[r²SCAN] InAl2N3 (space group Cmc21): formation energy from the elements = -1.06 eV/atom
[r²SCAN+D3(BJ)] SnPtS2Se2 (space group Pm), bismuth incorporated on the selenium sublattice (next to 1 Pt and 2 Sn), sublattice concentration 1/8: substitution energy E_sub = 1.47 eV
[GGA-PBEsol] GeCrTe3, neutral tellurium on the chromium site in a sheet, 30-atom supercell: thickness t measured between outermost atomic centres = 3.706 angstrom, average outward breathing displacement of the defect's nearest neighbours = 0.267 angstrom, maximum host-atom displacement Δr_max = 0.276 angstrom
[HSE06] zinc-blende SnC: computed band gap Eg = 1.64 eV
[vdW-DF] Ta2O5(010) surface (space group Cmmm), film 6.5 angstroms in thickness: electron affinity = 3.64 eV [experiment: Ta2O5 (phase not stated): electron affinity 3.2 eV]
[MS2] Ga3Al3P5As (space group P1), neutral phosphorus-site vacancy (site 2 of 5), 24-site supercell, all Δμ = 0 relative to the elemental phases (remark: doubtful: it includes the strain energy of another functional's geometry): ΔEf = 3.68 eV
[PET-OMat-S (machine-learned potential)] shandite Co3In2S2, neutral indium on the cobalt site, 28-site supercell, all Δμ = 0 relative to the elemental phases: ΔEf = 2.13 eV
[rVV10] SnO (space group Pnma), 2D sheet, 1 ML: average nearest-neighbour interatomic distance = 2.163 angstrom, thickness t measured between outermost atomic centres = 2.695 angstrom, lattice constant a = 3.427 angstrom, b-axis length = 3.886 angstrom
[RPBE] Hf2ZrTiO8 (space group I-4), copper incorporated on the titanium sublattice, sublattice concentration 1/4: computed largest spacing between adjacent energy levels near the Fermi level = 2.976 eV, computed occupied-unoccupied gap = 0.000 eV
[GGA-PBEsol] Ta3Ge4Si2(001) surface (space group C2), film 13.4 angstroms in thickness: surface energy σ = 2.27 J/m^2
[BLYP] beta-FeB(001) surface, film 6.0 angstroms in thickness: DOS within ~0.2 eV of EF = 0.631 states/eV per atom, spin polarization near EF = -35.98 %, highest spin magnetic moment among all atomic sites = 2.109 Bohr magnetons
[GGA-PBE] CaC2-II (space group C2/c) (remark: doubtful: it includes the strain energy of another functional's geometry): formation energy from the elements = -0.07 eV/atom [experiment: CaC2 (tetragonal, I4/mmm): formation enthalpy -14.1 kcal/mol]